Simulation summary

a crystalline W₃NbC₄ gate on a-ZrO₂ was studied in r²SCAN (remark: a learned potential made the glass; this method failed its lab check), where its effective work function of the metal on the dielectric equals 3.937 eV.
Within r²SCAN, a crystalline Mo₃Zr gate on a-HfO₂, with 4.5 O/nm² at the interface (remark: a learned potential made the glass) is found to have a Φm of the separated electrode of 4.636 eV and an unrelaxed interfacial separation energy per unit area of 3.071 J/m2.
Within r2SCAN+rVV10 with HSE06 band edges, Cu₂HgSiS₄(010) [Pmn2₁] covered by Ta₂Ni(101) [I4/mcm] (remark: this method failed a lab check: a barrier's change between two metals on one substrate) is found to have a barrier height ΦBn of 1.01 eV and a barrier height ΦBp of 0.63 eV.
Within r²SCAN, a largely disordered Au₃Ir gate on a-HfO₂, with 4.5 O/nm² at the interface (remark: a learned potential made the glass; this method failed its lab check) is found to have an effective work function of the metal on the dielectric of 6.340 eV.
Within r2SCAN+rVV10 with HSE06 band edges, a film of Y₂MoO₆(100) [C2/c] on ZrS₃(001) [P2₁/m] is found to have a valence band offset Ev(Y₂MoO₆) − Ev(ZrS₃) of 0.07 eV and a conduction band offset Ec(Y₂MoO₆) − Ec(ZrS₃) of 1.44 eV.
a Hf₂Ga₃ contact to 6H-SiC(0001) was studied in r2SCAN with HSE06 band edges (remark: this method failed its lab check), where its barrier height ΦBn equals 0.79 eV and its barrier height ΦBp equals 2.12 eV.
a FeRh(110) [Pm-3m]/CdSnAs₂(110) [I-42d] stack was studied in r2SCAN+rVV10 (remark: this method failed a lab check: work of separation), where its separation work equals 2.10 J/m2.
Pt(001)/Zr-terminated orthorhombic perovskite-type SrZrO₃(101) was studied in r2SCAN+rVV10, where its equilibrium interface separation deq equals 2.17 Å.
a V₂O₅(001) [P2₁/m]/CdS(10-10) [P6₃mc] stack was studied in r2SCAN+rVV10, where its separation work equals 0.25 J/m2, its minimum atom–atom distance between film and substrate equals 2.33 Å and its interface dipole Δ equals 0.90 eV.
Within r2SCAN+rVV10, a Cu₂SiS₃(010) [Cc]/Ba₃SiO₅(112) [I4/mcm] stack is found to have a separation work of 0.93 J/m2, a minimum atom–atom distance between film and substrate of 1.62 Å and an interface dipole Δ of 2.21 eV.
Within r2SCAN with HSE06 band edges, a Dy contact to AlP(001) (remark: this method failed a lab check: a barrier's change between two contacts on one III–V crystal; this method failed a lab check: a barrier's change between two nitrides or other such compounds on Si or Ge; 4f levels left out) is found to have a barrier height ΦBn of 0.32 eV and a barrier height ΦBp of 1.94 eV.
InAs(110) [F-43m] covered by TaAs(101) [I4₁md] was studied in r2SCAN+rVV10 with HSE06 band edges (remark: this method failed a lab check: a barrier's change between two metals on one substrate), where its barrier height ΦBn equals -0.38 eV and its barrier height ΦBp equals 0.67 eV.
the Al₀.₅₆₂₅Ga₀.₄₃₇₅As₀.₆₈₇₅Sb₀.₃₁₂₅–InₓGa₁₋ₓP (x = 0.8125) heterointerface, (001) orientation, at the in-plane lattice constant of InP was studied in HSE06 with spin–orbit coupling, where its conduction band offset Ec(In₀.₈₁₂₅Ga₀.₁₈₇₅P) − Ec(Al₀.₅₆₂₅Ga₀.₄₃₇₅As₀.₆₈₇₅Sb₀.₃₁₂₅) equals -0.514 eV, its valence band offset Ev(Al₀.₅₆₂₅Ga₀.₄₃₇₅As₀.₆₈₇₅Sb₀.₃₁₂₅) − Ev(In₀.₈₁₂₅Ga₀.₁₈₇₅P) equals 0.470 eV, its calculated Eg(Al₀.₅₆₂₅Ga₀.₄₃₇₅As₀.₆₈₇₅Sb₀.₃₁₂₅) equals 1.413 eV and its calculated Eg(In₀.₈₁₂₅Ga₀.₁₈₇₅P) equals 1.368 eV.
a CoSi(111) [P2₁3]/LiRhO₂(0001) [R-3m] stack was studied in r2SCAN+rVV10, where its minimum atom–atom distance between film and substrate equals 1.77 Å and its interface dipole Δ equals 3.48 eV.
a Ga₂O₃(0001) [R-3c]/Co(0001) [P6₃/mmc] stack was studied in r2SCAN+rVV10 (remark: this method missed its lab check), where its film k-value (static, out-of-plane) equals 17.8.
the Fe-for-Ga or Fe-for-In substitution at the heterointerface of In₀.₅Ga₀.₅As on (001)-oriented InP (1.43 x 10^14 cm^-2) was studied in HSE06, where its E(solute at interface) − E(solute in bulk InP) equals -0.03 eV, its E(solute at interface) − E(solute in bulk In₀.₅Ga₀.₅As) equals -0.07 eV, its dopant energy in bulk In₀.₅Ga₀.₅As relative to bulk InP equals 0.03 eV and its band offset shift (In₀.₅Ga₀.₅As − InP) equals -0.01 eV.